crystal & symmetry & system & functional & remark & result \\
\hline
YPd & Cmcm & crystal structure from r2SCAN, cell edges a, c, b in order of increasing length & LAK + Boltzmann transport with a constant relaxation time & the same calculation in r2SCAN missed its lab check on Hall coefficients for a constant mean free path; the mean Hall coefficient's sign depends on the scattering that is assumed; so anisotropic that a polycrystal's value can lie far from the mean & ordinary R_H at 295 K (H ∥ a, low-field limit, negative if electron-like) -0.641 ×10⁻¹⁰ m³/C; ordinary R_H at 295 K (H ∥ b, low-field limit, negative if electron-like) 0.159 ×10⁻¹⁰ m³/C; initial slope dρ_H/dB of the ordinary Hall resistivity at 295 K for B ∥ c (negative if electron-like) -0.504 ×10⁻¹⁰ m³/C; low-field ordinary Hall constant at 295 K, averaged over field directions (positive if hole-like) -0.329 ×10⁻¹⁰ m³/C \\
CaNiN (calcium nickel nitride) & P4_2/mmc & r2SCAN-optimized geometry & PBEsol + Boltzmann transport with a constant mean free path & the same calculation in r2SCAN missed its lab check; a component's sign depends on the scattering that is assumed; so anisotropic that a polycrystal's value can lie far from the mean; numerically unsure, as it hardly conducts in one direction & ordinary R_H at 295 K (H ∥ a, low-field limit, negative if electron-like) 3.44 ×10⁻¹⁰ m³/C; initial slope dρ_H/dB of the ordinary Hall resistivity at 295 K for B ∥ c (negative if electron-like) -0.099 ×10⁻¹⁰ m³/C; low-field ordinary Hall constant at 295 K, averaged over field directions (positive if hole-like) 2.26 ×10⁻¹⁰ m³/C \\
Zr2Ir & I4/mcm & r2SCAN-optimized geometry & HSE06 + Boltzmann transport with a constant relaxation time & the same calculation in r2SCAN missed its lab check on Hall coefficients for a constant mean free path; the lattice has imaginary phonons at 295 K in one or more functionals; the mean Hall coefficient's sign depends on the scattering that is assumed & ordinary R_H at 295 K (H ∥ a, low-field limit, negative if electron-like) 3.24 ×10⁻¹⁰ m³/C; initial slope dρ_H/dB of the ordinary Hall resistivity at 295 K for B ∥ c (negative if electron-like) -4.84 ×10⁻¹⁰ m³/C; low-field ordinary Hall constant at 295 K, averaged over field directions (positive if hole-like) 0.547 ×10⁻¹⁰ m³/C \\
HfCuGa & P6_3/mmc & r2SCAN-optimized geometry & HSE06 + Boltzmann transport with a constant relaxation time & the same calculation in r2SCAN missed its lab check on Hall coefficients for a constant mean free path; the lattice has imaginary phonons at 295 K in one or more functionals & ordinary R_H at 295 K (H ∥ a, low-field limit, negative if electron-like) -0.164 ×10⁻¹⁰ m³/C; initial slope dρ_H/dB of the ordinary Hall resistivity at 295 K for B ∥ c (negative if electron-like) 5.17 ×10⁻¹⁰ m³/C; low-field ordinary Hall constant at 295 K, averaged over field directions (positive if hole-like) 1.61 ×10⁻¹⁰ m³/C \\